Simulation summary

## full-Heusler CrFe2Si
r²SCAN results
avg. Bader charge (Fe): -0.41 e
avg. Bader charge (Cr): 0.80 e
avg. Bader charge (Si): 0.01 e

## Zn2Pd8Rh (C2/m)
r²SCAN results
avg. Bader charge (Rh): -0.06 e
avg. Bader charge (Pd): -0.14 e
avg. Bader charge (Zn): 0.57 e

## YLaO2Se (P2_1/m)
r²SCAN results
avg. Bader charge (La): 2.04 e
avg. Bader charge (Y): 2.16 e
avg. Bader charge (O): -1.40 e
avg. Bader charge (Se): -1.41 e

## Cu5Zr (P6/mmm)
r²SCAN results
avg. Bader charge (Zr): 1.66 e
avg. Bader charge (Cu): -0.33 e

## Bi4Rh3La3 (I-43d)
r2SCAN+rVV10 results
avg. Bader charge (La): 1.48 e
avg. Bader charge (Rh): -0.96 e
avg. Bader charge (Bi): -0.39 e

## Mn2P2O7 (P2_1/c)
r2SCAN+U results
avg. Bader charge (Mn): 1.62 e
avg. Bader charge (P): 3.90 e
avg. Bader charge (O): -1.58 e

## SrCaZn10 (Pmmm)
r²SCAN results
avg. Bader charge (Sr): 1.31 e
avg. Bader charge (Ca): 1.37 e
avg. Bader charge (Zn): -0.27 e

## RhCo2Si2 (P4/mbm)
r²SCAN results
avg. Bader charge (Co): -0.36 e
avg. Bader charge (Rh): -0.38 e
avg. Bader charge (Si): 0.55 e

## Zn2YSi2 (I4/mmm)
r²SCAN results
avg. Bader charge (Y): 1.63 e
avg. Bader charge (Zn): 0.07 e
avg. Bader charge (Si): -0.88 e

## AlMn (Pmma)
r²SCAN results
avg. Bader charge (Mn): -0.45 e
avg. Bader charge (Al): 0.45 e

## TlKGeF6 (P312)
r²SCAN results
avg. Bader charge (K): 0.91 e
avg. Bader charge (Tl): 0.93 e
avg. Bader charge (Ge): 2.79 e
avg. Bader charge (F): -0.77 e

## MgSrF4 (P2_1/c)
r²SCAN results
avg. Bader charge (Sr): 1.73 e
avg. Bader charge (Mg): 1.79 e
avg. Bader charge (F): -0.88 e

## Zn2CoY8 (C2/m)
r²SCAN results
avg. Bader charge (Y): 1.03 e
avg. Bader charge (Co): -3.12 e
avg. Bader charge (Zn): -2.54 e

## Y2Ag2Si3 (Cmcm)
r²SCAN results
avg. Bader charge (Y): 1.65 e
avg. Bader charge (Ag): -0.49 e
avg. Bader charge (Si): -0.78 e

## Nb2SnF11 (Ibam)
r²SCAN results
avg. Bader charge (Sn): 1.79 e
avg. Bader charge (Nb): 2.97 e
avg. Bader charge (F): -0.70 e

## InPd3Ca3 (Cmcm)
r²SCAN results
avg. Bader charge (Ca): 1.36 e
avg. Bader charge (Pd): -1.31 e
avg. Bader charge (In): -0.15 e

## NpK2S3 (C2/m)
r2SCAN+rVV10 results
avg. Bader charge (K): 0.80 e
avg. Bader charge (Np): 2.06 e
avg. Bader charge (S): -1.22 e

## CoMgF4 (I4_1md)
r2SCAN+U results
avg. Bader charge (Mg): 1.80 e
avg. Bader charge (Co): 1.56 e
avg. Bader charge (F): -0.84 e

## In4CuRhSc2 (Amm2)
r²SCAN results
avg. Bader charge (Sc): 1.53 e
avg. Bader charge (Rh): -1.38 e
avg. Bader charge (Cu): -0.83 e
avg. Bader charge (In): -0.21 e

## Ti2Dy2O7 (Fd-3m)
r²SCAN results
avg. Bader charge (Dy): 2.23 e
avg. Bader charge (Ti): 2.39 e
avg. Bader charge (O): -1.32 e

## Sn8CuSr4 (Pmm2)
r²SCAN results
avg. Bader charge (Sr): 1.37 e
avg. Bader charge (Cu): -0.46 e
avg. Bader charge (Sn): -0.63 e

## SnCr2TeO8 (Cmmm)
r2SCAN+U results
avg. Bader charge (Cr): 1.94 e
avg. Bader charge (Sn): 2.61 e
avg. Bader charge (Te): 3.46 e
avg. Bader charge (O): -1.25 e

## Sn5TeSe4 (I4)
r2SCAN+rVV10 results
avg. Bader charge (Sn): 0.86 e
avg. Bader charge (Te): -0.69 e
avg. Bader charge (Se): -0.90 e

## RbCeO5As (C2/c)
r²SCAN results
avg. Bader charge (Rb): 0.87 e
avg. Bader charge (Ce): 2.45 e
avg. Bader charge (As): 2.83 e
avg. Bader charge (O): -1.23 e

## ordered MnNi2Ga0.5Al0.5 (P4/mmm)
r²SCAN results
avg. Bader charge (Mn): 0.59 e
avg. Bader charge (Ni): -0.79 e
avg. Bader charge (Ga): 0.19 e
avg. Bader charge (Al): 1.77 e

## Nb2CoBaO8 (P-1)
r2SCAN+U results
avg. Bader charge (Ba): 1.70 e
avg. Bader charge (Co): 1.72 e
avg. Bader charge (Nb): 2.75 e
avg. Bader charge (O): -1.11 e

## Sn3AgY5 (P6_3/mcm)
r²SCAN results
avg. Bader charge (Y): 1.50 e
avg. Bader charge (Ag): -1.07 e
avg. Bader charge (Sn): -2.14 e

## ZnCu6Mn (C2/m)
r²SCAN results
avg. Bader charge (Mn): 0.68 e
avg. Bader charge (Cu): -0.15 e
avg. Bader charge (Zn): 0.23 e

## C13H14AgClN2O4S2 (P-1)
r2SCAN+rVV10 results
avg. Bader charge (Ag): 0.61 e
avg. Bader charge (C): 0.12 e
avg. Bader charge (O): -1.05 e
avg. Bader charge (N): -1.29 e
avg. Bader charge (H): 0.08 e
avg. Bader charge (S): 0.12 e

## MgAgLaTe3 (P2_1/m)
r2SCAN+rVV10 results
avg. Bader charge (Ag): 0.03 e
avg. Bader charge (La): 1.72 e
avg. Bader charge (Mg): 1.65 e
avg. Bader charge (Te): -1.13 e

## C12H12Cl4N2Pt (P-1)
r2SCAN+rVV10 results
avg. Bader charge (N): -1.36 e
avg. Bader charge (H): 0.19 e
avg. Bader charge (Pt): 0.59 e
avg. Bader charge (C): 0.17 e
avg. Bader charge (Cl): -0.55 e

## AgPdV3 (I4mm)
r²SCAN results
avg. Bader charge (V): 0.37 e
avg. Bader charge (Pd): -0.70 e
avg. Bader charge (Ag): -0.40 e